Calculated properties

## InAl3P3Sb (Pmm2)
r²SCAN results
ΔHf: -0.49 eV atom⁻¹

## WTaMoRu (P4mm, no. 99)
HSE results
remark: doubtful: it includes the strain energy of another functional's geometry
ΔHf: -0.18 eV atom⁻¹